Calculations on a vacuum-separated Hf0.5Zr0.5O2 (010) slab containing 6 cation planes and constructed from the non-centrosymmetric orthorhombic structure (space group Pca2_1) (polar axis c, Hf and Zr in alternate planes, with 2 H2O taken up on each face per 27 Å² cell) with r2SCAN on r2SCAN+rVV10 geometries (remark: the same calculation in r2SCAN+rVV10 missed its lab check) yield a surface energy per unit area (mean of both faces, relative to the crystal and free H2O at 0 K) of -0.17 J m⁻².